Simulation summary

amorphous In-Ga-Zn oxide (In:Ga:Zn = 2:3:1), O atom (bonded to 1 In, 1 Ga and 1 Zn; 3.18 Å from the defect) at interstitial H (charge -1; as a hydroxyl; nearest metals Ga at 2.3 Å, Ga at 2.3 Å, Ga at 2.7 Å, In at 2.8 Å and In at 2.9 Å)
functional: r2SCAN
remark: such values missed their lab check; a learned potential made the glass; metals trap two of the electrons, and in HSE06 such forms are almost never as stable as charge +1
C_Q(¹⁷O): 4.78 MHz
η (EFG): 0.40

HfO₂ (No. 29), silicon-tantalum pair (Si_Hf–Ta_Hf), ground-state structure at each charge state q
functional: DD-r²SCAN
remark: not checked against measurements
defect relaxation volume in charge state +1 at E_F = E_VBM: -3.0 Å³
relaxation volume of the defect with charge +1, electron chemical potential at the CBM: -1.2 Å³
gradient of formation energy against tensile biaxial strain, (001) plane, charge +1, p-type limit (E_F at VBM): -39 meV/%
linear coefficient of E_f(ε) for uniaxial stress in the [100] direction, ε > 0 in tension, charge state +1, ε_F at the VBM: -92 meV/%

clean MgO(100), surface Mg atom (bonded to 5 O, and to F of the adsorbate; level with the adsorbate-free surface's top heavy atom) beside intact adsorbed hexafluoroacetylacetone (enol), at a coverage of 0.71/nm²
functional: r²SCAN+rVV10
remark: at best metastable, as a reacted form is lower; a bond of the surface opens
shortest Mg–O bond length: 2.01 Å
d_max(Mg–O): 2.28 Å
substrate–adsorbate bond distance d(Mg–F): 2.26 Å

monoclinic ZrO₂, space group P21/c, with Sn substituted on 6.25% of the cation sublattice, Zr₃₀Sn₂O₆₄ SQS supercell, one configuration, matched to the polar phase's (111) plane at +2% biaxial strain, own lowest-energy orientation
functional: r²SCAN+rVV10
effective number of nearest neighbors of Sn: 6.6
average length of bonds to Sn: 2.117 Å
effective number of nearest neighbors of Zr: 6.7
average length of bonds to Zr: 2.141 Å
effective number of nearest neighbors of O: 3.4
average length of bonds to O: 2.137 Å

aqueous conversion of [Ta(C2O4)3(H2O)2]⁻ (dodecahedral, singlet, ligand bound by 6 carboxyl O) to [Ta(C2HO4)(C2O4)2(OH)(H2O)]⁻ (pentagonal bipyramidal, singlet, ligand bound by 5 carboxyl O, protonated at carboxyl O), balanced by liquid water; ligand, in any protonation state: oxalate
functional: r²SCAN-D4/SMD//B3LYP-D4 with no outer waters
remark: not checked against measurements
change in standard Gibbs free energy at 25 °C: 10.2 kJ mol⁻¹

additional Br atom in a-Ti₄₂Si₈N₅₀, in one cell, at the most stable site, with nearby atoms Ti 2.53, Ti 2.61, Ti 2.65, N 2.80, Ti 2.81 Å away, without zero-point energy
functional: r2SCAN
remark: not checked against measurements; the glass itself settled at a site, which makes this unsure; a cell of the glass isn't fully settled; a most stable site has a host atom moved to another place, and a lower one may have been missed; a learned potential made the glass
E_sol (most stable site, per atom, vs. Br₂ gas): -1.52 eV

4H-SiC, aluminum-magnesium pair (Al_Si–Mg_Si), 4H polytype, charge 0, spin 3/2, on the hexagonal site of Si and the quasi-cubic site of Si, about Cs symmetry, nucleus: Si with 4 C at 1.86 to 1.89 Å, 3.69 Å from the atom with the most spin, mean of 2 alike
functional: HSE06
remark: the isotropic part lacks core polarization
²⁹Si HFC A_xx (principal value of smallest magnitude): 8.05 MHz
²⁹Si principal hyperfine coupling constant (intermediate in magnitude): 9.27 MHz
²⁹Si A-tensor eigenvalue of greatest magnitude: 9.59 MHz

reaction Ru(chd)(CO)3* → Ru(CO)3* + chd* on Al-terminated RuAl(100) precovered with 22.3 Ru per nm², 1.61 nm² cell, chd: 1,3-cyclohexadiene
functional: optB88-vdW//rev-vdW-DF2
remark: the same calculation in rev-vdW-DF2 missed its lab check on clean surfaces' barriers; the barrier may be too high, as the path starts above the reactants' lowest state; the program warned about an electronic state; the search may have missed a lower arrangement of the layer; the clean surface's value is doubtful; it binds differently on the clean surface
change in apparent activation energy relative to the clean surface, both measured from the gas phase: -4.15 eV

Mg on Ga's site with added H near the interface of amorphous HfO2 on amorphous InGa3Zn2O8, 2.9 Å into the amorphous InGa3Zn2O8 from interface 1
functional: HISS
remark: one site in one model; its depth differs with its charge; not checked against measurements
energy gain on capture of a free H atom (positive if bound), Fermi level at the a-InGa₃Zn₂O₈ valence band maximum: 6.45 eV

Si₄₄O₆₆ model of amorphous SiOₓ with x = 1.5, one N2 molecule, at one cell's bottleneck, in a ring of 8 Si and 6 O atoms, centred 2.07 Å from the nearest atom of the undisturbed glass, closest contact N to O 2.44 Å
functional: r²SCAN on r²SCAN+rVV10 geometries
remark: not checked against measurements; the glass is a bond-switching model; the top is approximate, as no saddle converged
E_a for permeation (highest transition state on the easiest route through the glass vs. the free gas): 1.61 eV
diffusion activation energy E_D (maximum along the most favourable pathway through the glass, measured from the most stable site): 1.66 eV

polar orthorhombic (Pca21) ZrO₂ with La on 3.12% of the cation sites and H on 1.56% of the anion sites, zero stress, single Zr₃₁LaO₆₃H SQS, single domain, axis 1 ∥ long axis, axis 3 ∥ P (fluorite reference)
functional: r2SCAN
remark: not checked against measurements
second-order elastic constant C44: 85 GPa
second-order elastic constant C55: 80 GPa
second-order elastic constant C66: 115 GPa

cleavage by aqueous HF of the Ti–N bond in a TiF₃-NHTi(OH)₃ cluster modeling the oxidized surface of titanium nitride, plus 3 explicit H2O, etchant conc. 1 M, route beginning with attachment of the incoming group to the metal
functional: ωB97M-V/SMD//B3LYP-D4
remark: this method missed its lab check; includes the metal's uptake of water; the metal may hold too few waters; forms with a further bridge, which can be much lower, were left out
Gibbs free energy of the reactant complex relative to the separated reactants at 25 °C: -81.1 kJ mol⁻¹
G(TS1) − G(separated reactants) for Ti–F bond formation with H transfer at 25 °C: -57.3 kJ mol⁻¹
G_rel of the intermediate after coordination of a new non-water ligand to the metal and before bond cleavage (25 °C, reference: separated reactants): -113.6 kJ mol⁻¹
Gibbs energy at 25 °C of the second transition state, where the titanium–nitrogen bond breaks, referenced to infinitely separated reactants: -78.7 kJ mol⁻¹
relative Gibbs energy of the post-reaction complex (25 °C, separated reactants as zero): -163.8 kJ mol⁻¹